First-principles data

Compound  Space group  System  Theory  Remark  Result
wurtzite AlN  -  Ge_Al-V_N, N↑ − N↓ equivalent to 1 μB at q = -1 and 0 μB at q = -2, higher-lying local minimum at q = -1  HISS  one charge is never the lowest (negative U); this method missed its lab check  (−1/−2) level relative to the valence band maximum 4.61 eV; (−1/−2) level's depth below the conduction band minimum 2.01 eV
monoclinic HfO2  -  Lu_Hf-Cu_i, charge +1, spin 1/2, about C1 symmetry, nucleus: O with 1 Cu at 1.91 Å and 3 Hf at 2.13 to 2.19 Å, 1.91 Å from the atom with the most spin  HSE06  -  principal component of A(¹⁷O) with the smallest absolute value -16.3 MHz; intermediate-magnitude principal value of the ¹⁷O hyperfine tensor -16.4 MHz; principal component of A(¹⁷O) with the largest absolute value -66.5 MHz; core spin-polarisation contribution to A_iso(¹⁷O) 13.3 MHz
Al(N(CH3)2)3(ads) + ZrCl4(ads) → Al(N(CH3)2)3Cl(ads) + ZrCl3(ads) on Al-terminated D0₂₃-ZrAl3(110)  -  -  optB88-vdW//rev-vdW-DF2  the same calculation in rev-vdW-DF2 missed its lab check  transition-state energy relative to the separately adsorbed reactants 1.35 eV
Si(100)-(2×1), with one Br on each dimer atom  -  one impact of a neutral 50 eV Ar atom, incident at 30° from the normal, on a line that passes 1.79 Å from Br 2.1 Å above the top and 1.40 Å from Si at the top, slab at 0 K, depths below the host's highest atom, negative above it  r²SCAN molecular dynamics  one trajectory, not a mean  r(projectile–nearest atom) at t = 0.8 fs 3.87 Å; r(projectile–nearest atom) at t = 5 fs 3.30 Å; r(projectile–nearest atom) at t = 9.2 fs 2.78 Å; r(projectile–nearest atom) at t = 13.4 fs 2.33 Å; r(projectile–nearest atom) at t = 17.7 fs 2.02 Å; r(projectile–nearest atom) at t = 22.2 fs 1.98 Å
Mo((CH3)3CN)2Cl2* → Mo((CH3)3CN)2Cl* + Cl* on Mo(110) with 11.4 O nm⁻² preadsorbed  -  A = 1.75 nm²  harmonic transition-state theory on rev-vdW-DF2  this method missed its lab check on clean surfaces' barriers; the layer rearranges into a higher form than its reference, and a lower one may exist; it may split as it lands; the layer has a lower arrangement that the search missed; the barrier may be too high, as the path starts above the reactants' lowest state; may be too fast, as any rise to the separated fragments isn't counted  log10(k1/s⁻¹), forward step, T = 200 °C 5.2; log10(k1/s⁻¹), forward step, T = 300 °C 6.8; log10(k1/s⁻¹), forward step, T = 400 °C 7.9
α-Al2O3  R-3c  C_O-Si_Al, charge +2, spin 1/2, about C1 symmetry, nucleus: O with 3 Al at 1.88 to 2.00 Å and 1 Si at 1.92 Å, 2.75 Å from the atom with the most spin  PBEsol on HSE06 geometries  -  ¹⁷O A_iso -9.49 MHz; A_dip(¹⁷O) (A∥ = A_iso + 2A_dip) -3.59 MHz; oxygen-17 quadrupole coupling constant (QCC) 2.92 MHz; spin density integrated over the atom's Voronoi cell 0.021 electrons
amorphous In-Ga-Zn oxide (In:Ga:Zn = 1:3:6)  -  In atom (neighbours O at 2.06, 2.11, 2.16, 2.17 and 2.33 Å; nearest metal Ga at 3.11 Å; 4.69 Å from the defect) at an O vacancy holding one H (charge 0; as H on metal; the missing O was bonded to 2 Ga and 2 Zn; nearest metals Zn at 2.0 Å, Zn at 2.1 Å, Ga at 2.1 Å, Ga at 2.3 Å and Zn at 3.1 Å)  HSE06 on r²SCAN geometries  a learned potential made the glass; this form is never the stable one in HSE06  s-orbital spin population in the atom's PAW sphere 0.004 electrons; p contribution to the atom's net spin in its projector augmented-wave (PAW) sphere 0.003 electrons; on-site d spin population (PAW sphere) 0.001 electrons
zinc blende GaP  F-43m  Se_P, charge +1, atom: P with 4 Ga at 2.34 to 2.37 Å, 3.9 Å from the defect  r2SCAN  -  QTAIM atomic charge of P in the ground state -0.79 e; defect-induced change in the Bader charge on phosphorus 0.01 e
OH-covered bixbyite-type Y2O3(111) with 3.1 nm⁻² bridge-bonded OH, after one-for-one Br-for-OH exchange of 2.1 OH nm⁻²  -  cell area 1.94 nm²  r²SCAN+rVV10  -  N_broken (back bonds, per cell) 0
noncentrosymmetric orthorhombic Pca2₁ polymorph of Hf0.5Zr0.5O2  -  in-plane cell vectors of the polar phase's (101) plane scaled by -1% biaxial strain, own orientation of lowest energy, one special quasi-random Hf16Zr16O64 cell  r²SCAN+rVV10  not checked against measurements  pseudocubic short-axis length 4.989 Å; bpc (apc ≤ bpc ≤ cpc) 5.058 Å; longest pseudocubic lattice constant 5.248 Å
cubic Sc2O3  Ia-3  Zr_Sc, at the Sc site with 6 O neighbors (average distance 2.12 Å), spin moment 1 μB in the 0 charge state and 0 μB in the -1 charge state  r2SCAN  one charge is never the lowest (negative U); such energies were too low in their lab check  E_abs for electron photoemission to the conduction band from q = -1 (vertical) 0.98 eV; photon energy of vertical emission on hole capture at charge -1, if radiative 3.45 eV
amorphous In-Ga mixed oxide with a molar In-to-Ga ratio of 1:5  -  O atom (bonded to 3 Ga; 2.62 Å from the defect) at an O vacancy holding one H (charge -1; as H on metal; the missing O was bonded to 3 Ga; nearest metals Ga at 1.8 Å, Ga at 1.8 Å, Ga at 2.0 Å, Ga at 3.3 Å and Ga at 3.6 Å)  r2SCAN  such values missed their lab check; a learned potential made the glass; metals trap two of the electrons, and in HSE06 such forms are almost never as stable as charge +1  ¹⁷O QCC (C_Q) 5.22 MHz; asymmetry parameter η of the electric field gradient tensor 0.44
4H-SiC  -  As_Si-Mg_Si, lowest-energy configuration for each charge state  DD-r²SCAN  not checked against measurements  (0/−1) level relative to the valence band maximum 1.02 eV; pressure coefficient of the (0/-1) transition level relative to the valence band maximum 1 meV/GPa; linear pressure coefficient of E_CBM − ε(0/-1) 2 meV/GPa
Cl-passivated Si(001)-(2×1)  -  reaction SiH4(g) + Cl* → SiH3* + HCl(g) (exchange with a surface group; the two bonds swap partners) at a surface Ge atom next to Si, surface supercell of 2.36 nm²  ωB97M-V//r²SCAN+rVV10  not checked against measurements; a higher saddle may lie on the way; other bonds change too; the saddle covers only a later part of the step; the saddle covers only part of the step  barrier for the back reaction of the adsorbed products 1.31 eV
outward hopping of S atoms at the stepped (211) facet of Ir  -  1.4 S atoms/nm², from the most stable subsurface site within 2.15 Å of the surface to the most stable surface site  r²SCAN+rVV10 on rescaled rev-vdW-DF2 geometries  not checked against measurements; a host atom moved far off its site; the saddle leads to a state with a displaced host atom  overall energy barrier without zero-point correction 0.22 eV
post-reaction complex of the ligand exchange IrF6 + In(CH3)3 → Ir(CH3)F5 + In(CH3)2F in the gas phase  -  multiplicity = 4  ωB97X-D3(BJ)  -  entropy with respect to the infinitely separated reactants (298 K, 1 bar) -115.2 J/(mol K); r(F-In) for the shorter additional inter-reactant bond 2.10 Å; Mayer bond order of the shorter additional F-In bond between the two reactants 0.42; r(F-In) for the longer additional inter-reactant bond 2.27 Å; Mayer bond order of the longer additional F-In bond between the two reactants 0.24; Σq_Hirshfeld (atoms of reactant 1) -0.73 e
reaction Ru(acac)3* → Ru(CH3C(O)CC(CH3)O)(acac)2* + H* on Al-terminated RuAl(100) precovered with 14.9 Al per nm²  -  1.61 nm² cell, acac: acetylacetonate  r²SCAN+rVV10//rev-vdW-DF2  the same calculation in rev-vdW-DF2 missed its lab check on clean surfaces' barriers; the barrier may be far too high, as the path may not begin at the reactant's lowest pose; the layer is metastable; the barrier may be too low, as DFT didn't follow the whole path  activation energy (Ea) relative to the adsorbed reactant state 1.60 eV; ETS relative to the gas-phase reactant -2.49 eV
reaction Si3H8* → SiH3SiH2* + SiH3* on Ni/Si-terminated NiSi(111) precovered with 1.9 dmap per nm²  -  1.54 nm² cell, dmap: 1-dimethylamino-2-propoxide  harmonic transition-state theory on r²SCAN+rVV10//rev-vdW-DF2  the same calculation in rev-vdW-DF2 missed its lab check on clean surfaces' barriers; an adsorbed state may be short-lived; it may split as it lands; the layer has a lower arrangement that the search missed; getting through the layer probably has a higher barrier; only an estimate, as no saddle converged  log10(k1/s⁻¹), forward step, T = 200 °C 7.8; log10(k1/s⁻¹), forward step, T = 300 °C 8.2; log10(k1/s⁻¹), forward step, T = 400 °C 8.5
W(110) precovered with 0.5 ML O in threefold hollow sites (2×1), with 3.5 Cl/nm² then adsorbed  -  removal of one surface atom as WO2Cl2(g), cell area 1.13 nm²  rev-vdW-DF2//r²SCAN+rVV10  not checked against measurements; an upper bound  minimum removal energy over the sites sampled, any ligands coming from the surface 7.63 eV
Si28B24N54C8H10 model of amorphous SiBCN with 8 at.% hydrogen  -  reaction Si-N + HBr → Si-Br + H-N of one molecule with one Si-N bond, at one 1.69 Å bond picked as typical, with the attacked Si bonded to 3 N and 1 C, and the leaving N to 1 H and 2 Si at angles of 110° and 123° to the bond, in the product  r²SCAN+rVV10  the glass is a bond-switching model; other bonds change too; the molecule splits at another bond first  Bader charge on the attacked Si atom 2.94 e; QTAIM charge of the leaving N atom -1.66 e; q_Bader(Br of the molecule) -0.73 e; Bader effective charge of the H atom that undergoes transfer 0.43 e
Aurivillius-phase SrBi2Ta2O9  Cmc21  Zn_Bi  r2SCAN  -  nearest-neighbour Zn–O distance, charge state +3 1.92 Å; distance of the Zn atom from the lattice site, charge +3 1.42 Å; nearest-neighbour Zn–O distance, charge state +2 1.93 Å; distance of the Zn atom from the lattice site, charge +2 0.60 Å; nearest-neighbour Zn–O distance, charge state -1 1.94 Å; distance of the Zn atom from the lattice site, charge -1 0.96 Å
bixbyite In2O3  -  Si_In-Ti_In, charge +2, C1 symmetry, local vibrational mode: the 3rd highest of 5 found about its light atoms  HSE06 at r²SCAN's lattice  its lab check passed, but had no case like this  mode frequency (harmonic) 757 cm^-1
amorphous In-Ga mixed oxide with a molar In-to-Ga ratio of 3:1  -  Ga atom (bonded to 4 O; 3.54 Å from the defect) at an O vacancy (charge +2; the missing O was bonded to 2 In and 1 Ga; nearest metals Ga at 2.3 Å, In at 2.5 Å, In at 2.5 Å, Ga at 2.6 Å and In at 2.9 Å)  r2SCAN  such values missed their lab check; a learned potential made the glass  nuclear quadrupole coupling constant C_Q of ⁷¹Ga 12.1 MHz; asymmetry parameter η of the electric field gradient tensor 0.82
reaction Co(tmeda)Cl2(g) + 2 Zn(C2H5)2(g) → Co(s) + 2 Zn(C2H5)Cl(g) + CH3N(CH3)CHCHN(CH3)CH3(g) + C2H4(g) + C2H6(g) + H2(g)  -  tmeda: tetramethylethylenediamine  ωB97M(2) with measured sublimation enthalpies  the same calculation in ωB97M-V missed its lab check  ΔH(298 K) of reaction 0.66 eV
zircon-type HfSiO4  -  F_O-V_O, charge -1, atom: O with 1 Si at 1.75 Å and 2 Hf at 2.10 to 2.21 Å, 4.8 Å from the defect  r2SCAN  -  QTAIM atomic charge of O in the ground state -1.43 e; defect-induced change in the Bader charge on oxygen 0.05 e
shorted metal-ferroelectric-metal structure of Pca2_1 Hf0.5Zr0.5O2(001) with B-terminated ZrB2(0001) as top and bottom electrodes  -  thickness = 8 cation planes, ordered alloy configuration, misfit strain applied to the AlB2-type ZrB2 electrodes, abrupt interfaces and a single domain assumed, polarization w.r.t. nonpolar cubic fluorite  HSE06 band edges on the r²SCAN+rVV10 line-up  this method missed its lab check  electron injection barrier at the electrode to which the polarization points 3.06 eV; hole Schottky barrier height with polarization pointing toward the interface 2.75 eV
hexagonal La2O3  P-3m1  Zn on La's site, charge +2, spin 3/2, about C3v symmetry, nucleus: Zn with 4 O at 2.00 to 2.06 Å, part of the defect, 3.36 Å from the atom with the most spin  DD-PBE0 on HSE06 geometries  a lower, rearranged state exists; the ground state is unsure  eQV_zz/h (⁶⁷Zn) 19.9 MHz; spin density integrated over the atom's Voronoi cell -0.008 electrons
amorphous InGaZnO4  -  metal atom (of those within 4 Å) whose 1s level changes most at interstitial H (charge +1)  HSE06 on r²SCAN geometries  such values missed their lab check; a learned potential made the glass; some sites include a lasting rearrangement of the glass  absolute ⁷¹Ga C_Q (mean of 26 sites where that metal is Ga) 17.9 MHz; min abs(C_Q) of ⁷¹Ga for 26 sites with Ga as that atom 9.4 MHz; max abs(C_Q) of ⁷¹Ga for 26 sites with Ga as that atom 31.1 MHz; 1σ dispersion of the absolute quadrupole coupling constant C_Q of gallium-71 over 26 sites occupied by gallium 5.3 MHz; mean ⁷¹Ga quadrupolar coupling strength C_Q (magnitude) over 18 sites bonded to 4 O 18.0 MHz
α-quartz SiO2  -  As_Si-Ga_Si, charge -1, spin 1/2, about C1 symmetry, nucleus: Ga with 4 O at 1.80 to 1.82 Å, part of the defect, 3.25 Å from the atom with the most spin  DD-PBE0 on HSE06 geometries  this charge is never the stable one; the isotropic part lacks core polarization  ⁶⁹Ga isotropic hyperfine coupling 52.9 MHz; ⁶⁹Ga anisotropic hyperfine parameter b (A∥ = a + 2b) 3.12 MHz
HF-mediated Si–O bond scission in the SiO2 model cluster Si(OH)2F-OSi(OH)3 in water  -  6 additional explicit H₂O, etchant at 1 mol L⁻¹, associative reaction path  B3LYP-D4/C-PCM  this method missed its lab check  rise in G at 25 °C evaluated between the same two points as the ωB97M-V barrier 30.8 kJ/mol
amorphous In-Zn oxide (In:Zn = 2:1)  -  O atom (of a hydroxyl; neighbours Zn at 2.12 Å (which has 4 O), In at 2.13 Å (5 O), In at 2.25 Å (6 O); H at 1.023 Å; 1.02 Å from the defect) at interstitial H (charge +1; as a hydroxyl; nearest metals In at 2.6 Å, In at 2.7 Å, In at 2.7 Å, Zn at 2.8 Å and In at 2.9 Å)  r²SCAN with a full core hole  such values missed their lab check; a learned potential made the glass; includes a lasting rearrangement of the glass  shift in the O K-edge absorption threshold with respect to the same atom without the defect 1.37 eV; shift of the intensity-weighted mean energy of the O K-edge absorption vs. the same atom with the defect absent 1.14 eV
Ti on Si's site near the interface of SiO2 on Si(001) (model 3)  -  1.6 Å into the amorphous SiO2 from interface 2, at a site bonded to 4 O, Fermi level at the VBM of Si, against hcp Ti and Si  r2SCAN  one site in one model; not checked against measurements  ΔHf (q = 0) -0.67 eV